Al-doped tetragonal (P42/nmc) ZrO<sub>2</sub> with Al on 6.25% of cation sites and compensating vacancies on 1.56% of O sites, lattice-matched to the polar phase's (001) plane under -1% biaxial strain, own minimum-energy orientation, cation disorder from a single Zr<sub>30</sub>Al<sub>2</sub>O<sub>63</sub> SQS | r²SCAN+rVV10 | mean Bader net atomic charge on aluminum 2.59 e | mean Bader net atomic charge on zirconium 2.69 e | mean Bader net atomic charge on oxygen -1.36 e